We ran r2SCAN on Cs2SCl2Br4 (I4/mmm) and found that its volume is 33 Å³ per atom.
When CoNi5S8 (F-43m) is calculated with r2SCAN, the lattice constant a is 9.355 angstrom, the density is 4.940 g/cm³ and the average nearest-neighbor distance is 2.177 angstrom.
When InGa3B4Se8 (P3m1) is calculated with r2SCAN+D3(BJ), the orientationally averaged effective hole mass (harmonic average) is 0.440 mₑ.
We ran HSE06 on zinc-blende SiSn (biaxial ε_∥ = +1.5%, (111) plane) and found that its electron effective mass m* is 0.14 mₑ.
When A15 V3Pt (Pm-3n) (3 GPa) is calculated with PBEsol, the electronic density of states near the Fermi level (within about 0.2 eV) is 1.404 states/eV per atom.
When V7Ni (I4/mmm) is calculated with optB86b-vdW, the computed band gap is 0.0 eV.
We ran BEEF-vdW on Fe4Ge (I4/m) (++− spin pattern) and found that its electronic density of states near the Fermi level (within about 0.4 eV) is 1.297 states/eV per atom, its degree of spin polarisation around E_F is -5.25 %, its maximum local spin moment is 1.915 Bohr magnetons and its relative energy ΔE (FM start = 0) is 241.1 meV per Fe atom.
When a sheet of NpI3 is calculated with EV93 (remark: doubtful), the electron effective mass m* is 2.17 mₑ.
We ran rSCAN on Rb3TaSeTe3 (R3m) and found that its orientationally averaged effective hole mass (harmonic average) is 0.878 mₑ.
We ran SCAN on LiNbN2 (R-3m) and found that its computed min. direct gap is 1.631 eV.
We ran rev-vdW-DF2 on Ge2AlTaO6 (R-3) and found that its electron effective mass m* is 1.46 mₑ.
When quaternary Heusler CrFeCoGe (F-43m) (+0.8% biaxial strain in the (001) plane) is calculated with MACE-MPA-0 (machine-learned potential), the volume is 12 Å³ per atom.